F1 O4 Pa1 Si1 [C2/m, no. 12] by r2SCAN -> hole mass 18° off the ab-plane normal 1.2 m_e, hole band mass in a direction inclined at 18° to [100] 3.1 m_e, hole effective mass along the b axis 7.6 m_e
Mg14NiCoO16 [P4/mmm] by r2SCAN+U -> hole effective mass along c 5.2 m_e
Li1 O2 Pr1 [P2_1/c, no. 14] by r2SCAN -> effective hole mass 3° away from the [101] direction 0.83 m_e, effective hole mass 3° away from the [10−1] direction 3.0 m_e, hole effective mass along the b axis 7.4 m_e
C7H16B9N [Cc, no. 9] by r2SCAN+rVV10 -> hole effective mass along the b axis 7.7 m_e, effective hole mass 19° away from the [101] direction 19 m_e, effective hole mass 12° away from the [10−1] direction 47 m_e
Ag1 Se4 Sn2 Y1 [P2/m, no. 10] by r2SCAN+rVV10 -> hole mass 3° off the ab-plane normal 0.27 m_e, hole effective mass along the b axis 0.35 m_e, hole band mass in a direction inclined at 3° to [100] 0.53 m_e
B4 La1 W1 [Pbam, no. 55] by r2SCAN -> hole effective mass along c 0.23 m_e, hole effective mass along the a axis 0.61 m_e, hole effective mass along the b axis 7.4 m_e
Rb2Y2BiO6 [C2/m] by r2SCAN -> hole effective mass along the b axis 3.5 m_e, hole band mass in a direction inclined at 4° to [100] 4.8 m_e, hole mass 4° off the ab-plane normal 28 m_e
Li2 Pu1 Se3 [C2/m, no. 12] by r2SCAN -> hole effective mass along the b axis 0.79 m_e, hole effective mass along the a axis 5.5 m_e, mh* (⊥ ab plane) 46 m_e
Al2 Ba2 Ca1 Sb4 [C2/m, no. 12] by r2SCAN+rVV10 -> hole eff. mass (2° from c) 0.24 m_e, hole effective mass along the b axis 1.4 m_e, hole eff. mass (2° from bc-plane normal) 1.9 m_e
BiAl2Te4 [I4/m] by r2SCAN+rVV10 -> hole effective mass in the ab plane 0.64 m_e, hole effective mass along c 1.6 m_e
F8 H2 Pb1 Si1 [C2/m, no. 12] by r2SCAN+rVV10 -> hole effective mass along c 0.48 m_e, hole effective mass along the b axis 4.1 m_e
SrAu2F12 [P-4m2] by r2SCAN+rVV10 -> hole effective mass in the ab plane 4.3 m_e, hole effective mass along c 3.8 m_e
C34H30N4S2 [P-1, no. 2] by r2SCAN+rVV10 -> hole effective mass along the a axis 1.8 m_e
Cd2 F9 Mg1 Rb3 [P-3m1, no. 164] by r2SCAN -> hole effective mass in the ab plane 4.8 m_e, hole effective mass along c 7.9 m_e
C4H5N [Pnma, no. 62] by r2SCAN+rVV10 -> hole effective mass along c 2.3 m_e, hole effective mass along the a axis 3.0 m_e, hole effective mass along the b axis 38 m_e
Ce1 I6 Mg1 [P-31m, no. 162] by r2SCAN+rVV10 -> hole effective mass in the ab plane 1.2 m_e, hole effective mass along c 1.6 m_e